Simulation summary

In5GaP4Sb2 (Cm), neutral Sb-on-In antisite (site 3 of 5), 36-atom cell, from the pure elements by r2SCAN -> defect formation energy 2.04 eV
Sn2InAu (R3m) by PET-OMAD-S (machine-learned potential) (remark: doubtful: it relaxed to a cell whose proportions differ from the given one's by over 8%) -> incompressibility 51 GPa
TiMo (Pmmn), (100) surface, 8.9 Å film by r2SCAN -> DOS within ~0.2 eV of E_F 1.308 states/eV per atom
ZnMg2O3 (Ama2), S_O (site 1 of 3), 1 in every 12 substituted by r2SCAN -> lattice constant a 5.776 Å, b 7.959 Å, unit-cell edge length c 7.920 Å, ⟨d⟩ from the doped site to its 4 NNs 2.298 Å, relative change in mean atomic volume 5.082 %
SnCdCu2Se3Te (P1), Nb_Sn, 1 in every 5 substituted by r2SCAN -> total spin magnetic moment of the cell 0.965 μB, largest on-site spin moment 0.681 μB
SnPdScLi (F-43m) by M06-SX -> computed largest energy gap near the Fermi level 0.626 eV, computed occupied-unoccupied gap 0.626 eV
Rh3La2Ge (P63/mmc), Sb_Ge, 1 in every 6 substituted by PET-OMat-S (machine-learned potential) -> substitutional energy -0.04 eV
Mg4CsPAs2 (P4/mmm), neutral Cs_i, 32-atom supercell, referenced to the pure elements by PET-OMat-S (machine-learned potential) (remark: doubtful) -> defect formation energy 2.58 eV
Si7CGe6 (R3), neutral F_i, 28-atom supercell, referenced to the pure elements by r2SCAN -> defect formation energy -1.67 eV
Cd2Ba (Imma), Sr_Ba, 1 in every 8 substituted by PBEsol -> substitutional energy 0.02 eV
IrCrVSi (F-43m) by LDA (remark: doubtful: it includes the strain energy of another functional's geometry) -> heat of formation -0.50 eV atom⁻¹
Ag2TcI6 (R-3), Re substituting for Tc, 1 in 4 by HSE06 -> largest on-site spin moment 2.592 μB
AuIrLa3 (Cmcm), neutral H_i, 30-atom supercell, referenced to the pure elements by r²SCAN+SOC (remark: doubtful: it includes the strain energy of another functional's geometry) -> defect formation energy -0.84 eV
Pd2PtTe6 (P-3m1) by PBEsol+DMFT -> largest screened d-shell local moment in the paramagnetic phase 0.037 μB, maximum short-time (τ = 0) d-shell moment 0.822 μB
Mg3Zn18S9P2Te10 (P1), middle pair by PET-OMAD-S+D3(BJ) (machine-learned potential) (remark: doubtful: the cells may differ in a second way, such as a distortion that only some of them made, so their differences needn't come from the stated change) -> E(pair) − E(isolated defects) 0.356 eV
Ga2InBAs4 (Cm) by HSE03 -> computed minimum vertical band gap 0.449 eV